First-principles data

NaDyS2 [R-3m, rhombohedral], free carriers (electrons) by HSE06 => highest power factor over relaxation time (300 K) 12 ×10¹⁰ W/(m K² s), highest power factor over relaxation time (600 K) 33 ×10¹⁰ W/(m K² s), highest power factor over relaxation time (900 K) 61 ×10¹⁰ W/(m K² s)
CaZn7O8 [P3m1, trigonal], p-type carriers by HSE06 + spin-orbit coupling => highest power factor over relaxation time (300 K) 16 ×10¹⁰ W/(m K² s), highest power factor over relaxation time (600 K) 36 ×10¹⁰ W/(m K² s), highest power factor over relaxation time (900 K) 45 ×10¹⁰ W/(m K² s)
Cs2PdI2Cl4 [I4/mmm, tetragonal], p-type carriers by HSE06 + spin-orbit coupling => highest power factor over relaxation time (300 K) 12 ×10¹⁰ W/(m K² s), highest power factor over relaxation time (600 K) 32 ×10¹⁰ W/(m K² s), highest power factor over relaxation time (900 K) 49 ×10¹⁰ W/(m K² s)
Ga2TiO5 [P21], electrons by r²SCAN + spin-orbit coupling => highest power factor over relaxation time (300 K) 5.6 ×10¹⁰ W/(m K² s), highest power factor over relaxation time (600 K) 8.9 ×10¹⁰ W/(m K² s), highest power factor over relaxation time (900 K) 9.7 ×10¹⁰ W/(m K² s)